Crystal	Space group	Functional	Energy relative to the Cmc21 order with 33% unlike pairs [meV/atom]
monoclinic MgO3Zn2	No. 8	SevenNet-l3i5+D3(BJ) (machine-learned potential)	-1.922